Crystal & System & Functional & Remark & Result \\
\hline
α-cristobalite SiO₂(101) surface with 4.9 single silanol groups per nm² & Hf atom (in C6H19BHfN3O2; bonded to 3 N and O, and to O of the surface) of the adsorbed product of the step B-O-H* + Hf(NMe2)4 → B-O-Hf(NMe2)3* + HNMe2 (earlier: BCl3 binds at O-H and loses Cl as HCl, then H2O replaces the grafted group's Cl with OH, releasing HCl (twice)), surface coverage 0.61 nm⁻² & r2SCAN+rVV10 & the product may have lower forms & bond length d(Hf-N) 2.03 Å; bond length d(Hf-O) 2.06 Å; adsorbate–surface Hf–O bond length 2.52 Å; height above the topmost non-hydrogen atom of the adsorbate-free surface 1.9 Å \\
HfO₂(-111) (monoclinic, hydroxylated, 2.3 terminal OH nm⁻² + 2.3 bridging OH nm⁻²) & Hf atom (in C3H8HfN; bonded to N, and to 3 O of the surface) of the adsorbed product of the step O-H* + (O)2Hf(NEtMe)2* → (O)3Hf(NEtMe)* + HNEtMe (earlier: Hf(NEtMe)4 binds at O-H and loses NEtMe as HNEtMe, then the grafted group loses NEtMe as HNEtMe to another O-H), surface coverage 0.76 nm⁻² & r2SCAN+rVV10 & the product may have lower forms & bond length d(Hf-N) 2.04 Å; minimum Hf–O bond distance to the substrate 1.89 Å; d_max(Hf–O) to the surface 2.04 Å; height above the topmost non-hydrogen atom of the adsorbate-free surface 0.5 Å \\